Computed values

BeTe (beryllium telluride) (space group F-43m, #216)
functional: DFT-HSE06
remark: doubtful: it includes the strain energy of another functional's geometry
formation energy: -0.49 eV/atom

TiTaAl (space group P6_3/mmc, #194)
functional: DFT-HSE06
formation energy: -0.37 eV/atom

Ba4Cd2BiAs3 (space group Cm)
functional: r2SCAN+SOC
formation energy: -1.10 eV/atom

CoGe2 (space group I4/mcm)
functional: DFT-HSE06
formation energy: 0.10 eV/atom

Cd6ZnTe7 (space group R3m, #160)
functional: DFT-PBEsol
formation energy: -0.37 eV/atom

Ba2LaHfO6 (space group C2/m, #12)
functional: DFT-HSE06
formation energy: -2.96 eV/atom

PbMg4S3Se2 (space group C2/m, #12)
functional: PBEsol+D3(BJ)
remark: doubtful: it includes the strain energy of another functional's geometry
formation energy: -1.26 eV/atom

CdCuAg4 (space group C2/m, #12)
functional: r2SCAN+SOC
formation energy: 0.03 eV/atom